Calculated properties

Calculations on the ligand transfer F* + HBr → Br* + HF, which hands Br to a top Si atom (originally bonded to 3 O and 1 F) on amorphous SiO2 with 4.1×10¹⁴ F atoms/cm² (surface unit cell of 1.45 nm²) with transition-state theory on ωB97M-V//r2SCAN+rVV10 with a CCSD(T) cluster correction (remark: r2SCAN+rVV10 missed its lab check on barriers; one patch of a glass that a learned potential made; the surface is metastable, as it has a lower form) yield a log10 r (r in s⁻¹ per free site) from the gas phase at 1 Torr, 150 °C of -20.2, a log10 r (r in s⁻¹ per free site) from the gas phase at 1 Torr, 250 °C of -15.8, a log10 r (r in s⁻¹ per free site) from the gas phase at 1 Torr, 350 °C of -12.9, a log10(k/s⁻¹) from the adsorbed state at 150 °C of -14.8, a log10(k/s⁻¹) from the adsorbed state at 250 °C of -9.8 and a log10(k/s⁻¹) from the adsorbed state at 350 °C of -6.4.